Crystal  Space group  Case  Method  Remark  E_vac − E_VBM [eV]
rhombohedral PbSnSSe(10-10) surface  R-3m  d_slab = 4.8 Å  r2SCAN meta-GGA  doubtful: a label or description may not fit the structure that was computed  4.99
rhombohedral BaZrO3(11-20) surface  R-3c  d_slab = 8.9 Å  HISS  -  7.39
orthorhombic CaPtP(1 1 0) surface  Pmc21  d_slab = 11.5 Å  r2SCAN+D3(BJ)  -  3.52
orthorhombic Rb2CuTaSe4(0 1 0) surface  Fddd  d_slab = 13.8 Å  r2SCAN meta-GGA  -  4.49
monoclinic Pb4O2SBr2  C2/m  two-dimensional structure, 2-layer slab  r2SCAN+rVV10  -  5.67
trigonal KRhTe2(10-10) surface  P-3m1  d_slab = 10.6 Å  HSE06 hybrid DFT  -  4.36
monoclinic ordered Ga0.75Al0.25N(0 1 0) surface  Cm  d_slab = 4.7 Å  r2SCAN meta-GGA  -  5.70
orthorhombic K2Ag2GeSe4(0 1 0) surface  Fddd  d_slab = 6.8 Å  GGA-PBEsol  -  4.87
monoclinic ordered In0.5Ga0.5AlO3(0 0 1) surface  C2/c  d_slab = 10.4 Å  rev-vdW-DF2  -  7.09
HgZn2Se2Te  P3m1  (11-20) surface, 6.3 Å film  GGA-PBEsol  -  5.43
orthorhombic ordered Cd0.8Hg0.2Se0.2Te0.8(1 0 0) surface  Imm2  d_slab = 6.8 Å  GGA-PBEsol  -  5.25
SrHSBr  P63mc  (11-20) surface, 4.7 Å film  HSE12s  -  7.18
rhombohedral RbLaS2(11-20) surface  R-3m  d_slab = 6.4 Å  HSE06 hybrid DFT  -  4.54
CdHg2Te3  I-4m2  (100) surface, 6.9 Å film  HISS  -  5.65
orthorhombic CaY2Se4(1 1 0) surface  Imma  d_slab = 11.6 Å  DFT-LDA  -  5.49
tolbachite (CuCl2)  C2/m  two-dimensional structure, 3-layer slab  r2SCAN+D3(BJ)  -  7.09
trigonal In5AlAs6(10-10) surface  P31m  d_slab = 6.4 Å  mTASK  -  5.33
monoclinic Tl5BiSe4(0 1 0) surface  C2/m  d_slab = 8.6 Å  r2SCAN meta-GGA  -  4.78
AgHS  Ama2  (110) surface, 10.8 Å film  TPSS  -  5.30
orthorhombic ordered InTe0.5S0.5(1 1 0) surface  Pmn21  d_slab = 12.5 Å  HSE06 hybrid DFT  -  5.40
orthorhombic ordered Ga0.2Al0.8N(0 0 1) surface  Immm  d_slab = 7.2 Å  LAK  -  4.67
trigonal Li2PtBr6  P-31m  two-dimensional structure, 3-layer slab  rVV10  -  6.92
Cu2ZrS3  -  two-dimensional structure  DFT-LDA  -  5.55
trigonal Rb2AgCoCl6(10-10) surface  P-3m1  d_slab = 11.8 Å  HSE06 hybrid DFT  -  6.05